* gas-phase reaction Hf(CH2Ph)Cl3 → HfCl3 + CH2Ph: PBE0-D3(BJ) Hf-C bond length to the leaving ligand in the reactant 2.214 Å, total Wiberg-Mayer bond order to the dissociating ligand 0.73, relaxed force constant of the cleaved bond, before cleavage 164 N/m, Bader fragment charge of the leaving ligand before dissociation -0.45 e, unrelaxed electronic dissociation energy 351 kJ mol⁻¹
* the gas-phase reaction HfF4(CO) → HfF4 + CO: PBE0-D3(BJ) Hf-C bond length to the leaving ligand in the reactant 2.683 Å, total Wiberg-Mayer bond order to the dissociating ligand 0.24, relaxed force constant of the cleaved bond, before cleavage 27 N/m, Bader fragment charge of the leaving ligand before dissociation 0.04 e, unrelaxed electronic dissociation energy 40 kJ mol⁻¹